Calculated properties

triclinic rubidium copper gold chloride RbCuAuCl<sub>6</sub> in P1 by r2SCAN+rVV10 shifted to the HSE06 gap -> 589 nm refractive index along an indicatrix axis inclined at 47° to b 1.69, index of refraction at 42° to the a-axis for a wavelength of 589 nm 2.17, n at 589 nm along the indicatrix axis 42° from the crystallographic c axis 2.34
monoclinic thallium silver fluoride Tl<sub>2</sub>AgF<sub>8</sub> in C2/m by r2SCAN shifted to the HSE06 gap -> n at 589 nm along the indicatrix axis 32° from the crystallographic c axis 1.77, refractive index for 589 nm light polarised parallel to the b-axis 1.77, index of refraction at 20° to the a-axis for a wavelength of 589 nm 1.93